{"compound": "α-cristobalite SiO2(101) with a single-silanol density of 4.9 nm⁻²", "system": "band of the O-H stretch of OH bonded to Hf (the 2nd highest in wavenumber of 3 such; one mode per cell) at the reacting site before the step Hf-O-H* + HfCl4 → Hf-O-HfCl3* + HCl (earlier: HfCl4 binds at O-H and loses Cl as HCl, then H2O replaces the grafted group's Cl with OH, releasing HCl (three times)), 1.6 nm² cell", "method": "PBEsol", "remark": "not checked against measurements", "infrared band strength per cell for out-of-plane polarisation [km/mol]": 0.8}
{"compound": "clean Si(100)-p(2×2) with buckled dimers", "system": "band of the rock of CH3 bonded to N (the 2nd highest in wavenumber of 3 such; one mode per cell) at the reacting site after the step SiMe3(NMe2) → SiMe3* + NMe2*, 1.2 nm² cell", "method": "PBEsol", "remark": "not checked against measurements; the product may have lower forms", "infrared band strength per cell for out-of-plane polarisation [km/mol]": 2.3}
{"compound": "AlN(0001) with NH3 on one quarter of the topmost Al atoms and NH2 on all the others", "system": "band of the scissor of NH2 bonded to Al (the higher in wavenumber of 2 such; 2 modes per cell), 1.0 nm² cell", "method": "r2SCAN+rVV10", "remark": "not checked against measurements; the slab has an unscreened polarization field", "infrared band strength per cell for out-of-plane polarisation [km/mol]": 0.0}
{"compound": "hydrogen-terminated 4H-SiC(000-1) surface with bilayer-high steps", "system": "band of the Si-H stretch of SiH3 bonded to Si (3 modes per cell) at the reacting site after the step SiH2(g) + H* → SiH3* (at a surface Si atom at a step's edge; with very narrow terraces), 2.6 nm² cell", "method": "rev-vdW-DF2", "remark": "not checked against measurements; the product may have lower forms", "infrared band strength per cell for out-of-plane polarisation [km/mol]": 44}